First-principles data

According to HSE06 hybrid DFT, interstitial Si near the interface of SiO2 on Si(001) (model 3) (4.2 Å into amorphous SiO2 from interface 1, bonded to 4 O at charge +2 and to 3 O + 1 Si at charge 0) (remark: one site in one model; one charge is only metastable; the defect moves or rebonds away from this site; this method missed its lab check; includes rebonding) has a mass-weighted displacement ΔQ between charge states +2 and +1 of 12.7 amu^½ Å.